DFT results

* PdGa₂Sn (space group P2₁/m): DFT-r2SCAN 4d-projected electron count per Pd site in the occupied bands 9.2, band center ε_4d − EF of occupied Pd states -3.87 eV, 4s-projected electron count per Ga site in the occupied bands 1.2, band center ε_4s − EF of occupied Ga states -6.12 eV, 4p-projected electron count per Ga site in the occupied bands 2.0, band center ε_4p − EF of occupied Ga states -3.97 eV